crystal & symmetry & system & theory & result \\
\hline
orthorhombic Zr$_6$C$_2$O & Pnnm, #58 & - & r2SCAN & total magnetic moment per atom 0.0 Bohr magnetons per atom \\
orthorhombic HfNiBi & Pmma, #51 & - & r2SCAN+rVV10 & mass density 11.33 g/cm^3; decomposition energy ΔE$_d$ (compound minus competing phases) -36 meV/atom; cohesive energy 5.11 eV/atom; electronic density of states at the Fermi level N(E$_F$) 0.51 per eV per atom \\
rhombohedral Mn$_2$FeCr$_3$O$_8$ & R$\bar{3}$m, #166 & neutral point defect V$_{Cr}$ & r2SCAN+U & vacancy-induced change in total magnetic moment 0.00 μB \\
tetragonal Fe$_3$AlSi$_2$ & P4/mmm, #123 & point defect H$_{i}$ & r2SCAN & binding energy (BE) of one additional H atom -0.44 eV; ΔV$_{rel}$(H_i) 2.4 Å³; change in total magnetic moment of the cell on adding one H atom 0.00 μB \\
Gd2PdAl3 & P21/m & (013) surface & r2SCAN & workfunction 3.8 eV \\
orthorhombic Sb$_2$Se$_2$S & Pnma, #62 & - & r2SCAN+rVV10 & cell volume per atom 27 Å³/atom \\
La2Zn5In & Amm2 & - & PBEsol & mean specific surface energy of the Wulff polyhedron 1.113 J/m²; largest {hkl} Wulff area fraction 27 %; degree of flatness of the equilibrium particle shape 1.03; elongation of the equilibrium morphology 1.02; sphericity of the Wulff shape 0.96; 5 nm particle formation energy -0.189 eV/atom \\
monazite-type SrSeO$_4$ & - & - & HSE06 & calculated smallest direct band-gap energy E$_g$,dir 5.98 eV \\